Within GGA-PBE, an I dopant on a Te site (ITe) in NiAs-type zirconium monotelluride (1 in 18) is found to have an a of 3.748 Å, a unit-cell parameter c of 7.937 Å, an average distance from the dopant site to its 6 nearest neighbors of 2.976 Å and a change in average atomic volume of 0.099 %.